| crystal | space group | system | functional | remark | result |
|---|---|---|---|---|---|
| Hg₃ZnS₄ | No. 215 | - | r2SCAN+rVV10 | - | average volume per atom 23.9 Å³/atom |
| Fe₅B₃ | No. 140 | - | r2SCAN | - | average linear thermal expansion coefficient at 100 K 2.6 ppm/K; average linear thermal expansion coefficient at 200 K 6.0 ppm/K; average linear thermal expansion coefficient at room temperature 7.6 ppm/K; average linear thermal expansion coefficient at 400 K 8.3 ppm/K; average linear thermal expansion coefficient at 500 K 8.7 ppm/K; average linear thermal expansion coefficient at 700 K 9.1 ppm/K |
| Nb₂Co₂AlSb | No. 122 | - | r2SCAN | signs depend on the cell's orientation | d14 coefficient 11.4 pC/N; d36 coefficient 11.0 pC/N |
| BaAuAs | No. 194 | - | r2SCAN+rVV10 | may be too low, without LO-TO splitting | phonon cut-off frequency ν_max 196 cm^-1 |
| Cd4TeSe3 | Pmm2 | - | r2SCAN+rVV10 | - | averaged Cd self-IFC 85 N/m; averaged Te self-IFC 114 N/m; averaged Se self-IFC 114 N/m |
| chalcopyrite MgSiN2 | I-42d | at 300 K | r2SCAN | - | intragrain lattice thermal conductivity along a for a grain size of 100 nm 30 W/(m K); b-axis lattice thermal conductivity of a single 100 nm grain 30 W/(m K); lattice contribution to the thermal conductivity along c within one grain of size 100 nm 26 W/(m K) |
| ganomalite (Ca₅Pb₉MnSi₉O₃₃) | - | - | r2SCAN+U | - | Ca RMS displacement per axis at 0 K 0.050 Å; Pb RMS displacement per axis at 0 K 0.037 Å; Mn RMS displacement per axis at 0 K 0.045 Å; Si RMS displacement per axis at 0 K 0.043 Å; O RMS displacement per axis at 0 K 0.064 Å |
| Sr2BiIn3O8 | R3m | - | r2SCAN | - | constant-volume specific heat capacity at 298 K 0.341 J g⁻¹ K⁻¹ |